compound & space group & case & observed & functional & remark & elastic tensor component C$_{44}$ [GPa] & Voigt-Reuss-Hill Poisson ratio ν$_{VRH}$ & longitudinal acoustic velocity (polycrystalline average) [km s⁻¹] & S-wave velocity of the polycrystalline material [km s⁻¹] & Debye temperature derived from elastic moduli [K] \\
\hline
tetragonal KHBr$_2$ & I4/mcm & - & - & MACE-MPA-0 (machine-learned potential) & - & 4.56 & 0.261 & 2.737 & 1.558 & 167.8 \\
ZrHfCu & P4/nmm & - & - & SevenNet-l3i5 (machine-learned potential) & - & 44.31 & 0.352 & 3.963 & 1.894 & 237.1 \\
tetragonal Ni$_8$W & I4/mmm & - & - & EAM (force field) & - & 139.7 & 0.336 & 5.218 & 2.594 & 386.8 \\
NiAs-type aluminum arsenide & - & - & AlAs (F-43m): Poisson's ratio 0.27, longitudinal speed of sound 5.7 km/s (approximate, derived from GaAs/AlAs superlattice line frequencies with elastic model, along growth axis, Raman folded acoustic phonons), Debye temperature 416 K (single crystal) & GFN1-xTB (tight binding) & doubtful: it relaxed to a cell whose proportions differ from the given one's by over 8% & 32.64 & 0.379 & 4.778 & 2.111 & 277.4 \\
hexagonal Co$_3$TiB$_2$ & P6/mmm & - & - & PET-OMat-S (machine-learned potential) & - & 173.8 & 0.264 & 7.924 & 4.490 & 695.3 \\
YbPt5 & P6/mmm & - & - & PET-OMat-S (machine-learned potential) & - & 72.15 & 0.323 & 4.068 & 2.080 & 263.6 \\
rock salt cadmium oxide & - & fixed CaO cell & unstrained CdO (cubic, Fm-3m): Debye temperature 415 K & GGA-PBEsol & - & 47.20 & 0.341 & 4.721 & 2.317 & 325.0 \\
tetragonal Pd$_6$CrY & P4/mmm & - & - & PET-OMat-S (machine-learned potential) & not the ground state & 76.51 & 0.305 & 4.496 & 2.382 & 313.0 \\